Computed values

## Ti3Si5Ge in No. 5
r2SCAN-L results
remark: doubtful: it includes the strain energy of another functional's geometry
energy of mixing from TiSi2 and TiGe2 in the P6222 structure: 12.88 meV/atom